Calculated properties

Calculations on an In atom (bonded to 5 O at 2.02 to 2.37 Å) in amorphous In-Ga-Zn oxide (In:Ga:Zn = 10:1:1) (defect-free, quenched sample 3) with r2SCAN with semicore states (remark: such values missed their lab check, which had only other elements; a learned potential made the glass) yield a quadrupole coupling C_Q of ¹¹⁵In of -361 MHz.
With LAK on r2SCAN geometries, we obtain for an In atom (bonded to 5 O at 2.06 to 2.31 Å) in InGaZnO4 quenched into the amorphous state at 270 K ps⁻¹ (defect-free, melt-quenched sample 7) (remark: such values missed their lab check, which had only other elements; a learned potential made the glass) a quadrupole coupling C_Q of ¹¹⁵In of -210 MHz.
Calculations on an In atom (bonded to 5 O; to 6 O without the defect; 3.28 Å from the defect) at an O vacancy (charge +2; the missing O was bonded to 2 In and 2 Zn; nearest metals Zn at 1.7 Å, In at 2.6 Å, Ga at 3.0 Å, Zn at 3.1 Å and Zn at 3.2 Å) in amorphous In-Ga-Zn oxide (In:Ga:Zn = 1:1:2) with HSE06 on r2SCAN geometries (remark: such values missed their lab check, which had only other elements; a learned potential made the glass; includes a lasting rearrangement of the glass) yield a quadrupole coupling C_Q of ¹¹⁵In of 201 MHz.
With DFT (r2SCAN), we obtain for an In atom (bonded to 6 O; 3.36 Å from the defect) at an O vacancy holding one H (charge +1; as H on metal; the missing O was bonded to 1 In and 2 Ga; nearest metals Ga at 2.1 Å, In at 2.3 Å, Ga at 2.7 Å, Ga at 3.3 Å and In at 3.5 Å) in amorphous oxide of In and Ga in the atomic ratio 3:1 (remark: such values missed their lab check, which had only other elements; a learned potential made the glass) a quadrupole coupling C_Q of ¹¹⁵In of 181 MHz and a field-gradient asymmetry η of 0.55.